Simulation summary

the reaction SiClI3* → SiI3* + Cl* on Co/Si-terminated CoSi2(110) | rev-vdW-DF2 (remark: this method missed its lab check; a lower path, on which other bonds change too, may exist) | activation barrier from the adsorbed reactant 0.49 eV | energy of the transition state relative to the gas-phase reactant -0.66 eV
H elimination from the amidinate complex Ir(Me-amd)(CO)<sub>2</sub>* to Ir(CH<sub>3</sub>NC(CH<sub>3</sub>)NCH<sub>2</sub>)(CO)<sub>2</sub>* + H* on the B-covered (23.6 per nm²) (111) face of iridium, 1.61 nm² cell, Me-amd: N,N'-dimethylacetamidinate | r2SCAN+rVV10//rev-vdW-DF2 (remark: the same calculation in rev-vdW-DF2 missed its lab check on clean surfaces' barriers; the surface itself rearranges; the layer rearranges into a higher form than its reference, and a lower one may exist; the search may have missed a lower arrangement of the layer; the barrier may be too low, as DFT didn't follow the whole path) | activation barrier from the adsorbed reactant 0.94 eV | reverse activation barrier from the separately adsorbed products 3.45 eV | energy of the transition state relative to the gas-phase reactant -2.54 eV
reaction AlH3(N(CH3)3)* → AlH2(N(CH3)3)* + H* on Al-terminated RuAl(100) precovered with 2.5 Me-amd per nm², 1.61 nm² cell, Me-amd: N,N'-dimethylacetamidinate | rev-vdW-DF2 (remark: this method missed its lab check on clean surfaces' barriers) | activation barrier from the adsorbed reactant 0.81 eV
reaction Hf(N(CH3)2)3(NH2)(Cp)* → Hf(HN(CH3)2)(N(CH3)2)2Cp(NH)* on Hf/N-terminated HfN(100) | RPBE//rev-vdW-DF2 (remark: a much lower path may exist) | activation barrier from the adsorbed reactant 1.04 eV
CH<sub>3</sub>CH<sub>2</sub>I* → CH<sub>3</sub>CHI* + H*, Ru(0001), 1.9 chd nm⁻² precoverage, 1.59 nm² cell, chd: 1,3-cyclohexadiene | rev-vdW-DF2 (remark: this method missed its lab check on clean surfaces' barriers; only an estimate, as no saddle converged; further bonds break past the saddle; the top lies below the separated reactants or products) | activation barrier from the adsorbed reactant 0.64 eV
the reaction SiCl* → Cl* + Si* on Si-terminated NbSi2(10-12) precovered with 3.9 N per nm², 1.53 nm² cell | r2SCAN+rVV10//rev-vdW-DF2 (remark: the same calculation in rev-vdW-DF2 missed its lab check on clean surfaces' barriers; the surface itself rearranges; the layer has a lower arrangement that the search missed; the search may have missed a lower arrangement of the layer) | activation barrier from the adsorbed reactant 0.61 eV
decomposition of surface-bound MoO<sub>2</sub>Cl to surface-bound MoOCl and O on Si-terminated Mo<sub>3</sub>Si(110) bearing an O precoverage of 8.9 per nm², 1.35 nm² surface supercell | RPBE//rev-vdW-DF2 (remark: the surface itself rearranges; the layer rearranges into a higher form than its reference, and a lower one may exist; the layer has a lower arrangement that the search missed; the barrier may be far too high, as the path may not begin at the reactant's lowest pose) | activation barrier from the adsorbed reactant 0.60 eV
transfer of the cyclopentadienyl ring from adsorbed CpAl(CH$_3$CH(CH$_2$)CH$_3$)2 to the Al/Co-terminated CoAl(110) surface to leave adsorbed Al(CH$_3$CH(CH$_2$)CH$_3$)2 | optB88-vdW//rev-vdW-DF2 (remark: the same calculation in rev-vdW-DF2 missed its lab check; an adsorbate's ring lies on the surface, and has nearly left its metal; the barrier may be too low, as DFT didn't follow the whole path) | activation barrier from the adsorbed reactant 0.53 eV
AlBr<sub>2</sub>* → AlBr* + Br* step on Al-terminated D0₂₃-ZrAl<sub>3</sub>(110) | rev-vdW-DF2 (remark: this method missed its lab check) | activation barrier from the adsorbed reactant 0.23 eV
reaction Rh(C2H4)2(acac)* → Rh(C2H4)(acac)* + C2H4* on Rh(211) precovered with 7.3 CO per nm², 1.78 nm² cell, acac: acetylacetonate | optB88-vdW//rev-vdW-DF2 (remark: the same calculation in rev-vdW-DF2 missed its lab check on clean surfaces' barriers; the barrier may be far too high, as the path may not begin at the reactant's lowest pose; a lower path may have been missed; DFT didn't follow the whole path) | activation barrier from the adsorbed reactant 1.50 eV | energy of the transition state relative to the gas-phase reactant -0.33 eV
reaction AlH3(N(CH3)3)* → AlH2(N(CH3)3)* + H* on Al/Ni-terminated NiAl(110) precovered with 1.2 iPr-amd per nm², 1.64 nm² cell, iPr-amd: N,N'-diisopropylacetamidinate | r2SCAN+rVV10//rev-vdW-DF2 (remark: the same calculation in rev-vdW-DF2 missed its lab check on clean surfaces' barriers) | activation barrier from the adsorbed reactant 0.13 eV | energy of the transition state relative to the gas-phase reactant -1.80 eV
SiH<sub>3</sub>CH<sub>2</sub>CHCH<sub>2</sub>* dissociation to CH<sub>2</sub>CHCH<sub>2</sub>* and SiH<sub>3</sub>* on the mixed Ni/Si termination of NiSi(010) (b < a < c setting) | rev-vdW-DF2 (remark: this method missed its lab check; a much lower path may exist) | activation barrier from the adsorbed reactant 1.54 eV | energy of the transition state relative to the gas-phase reactant -1.14 eV